Within HSE06 hybrid DFT, tetragonal BaCN$_{2}$ is found to have a calculated E$_{gap}$ of 3.8 eV.
PrTiN$_{2}$ (No. 59) was studied in PBEsol, Reuss's bound at 300 K, where its PBEsol-calculated K$_{Reuss}$ at 300 K equals 171 GPa.